Simulation summary

| Crystal | Symmetry | Theory | Remark | Energy of mixing from Na2TlBiI6 and Na2TlBiBr6 in the R3 structure [meV/atom] |
|---|---|---|---|---|
| Na2TlBiI4Br2 | P1 | HSE06 | doubtful: it includes the strain energy of another functional's geometry | 6.758 |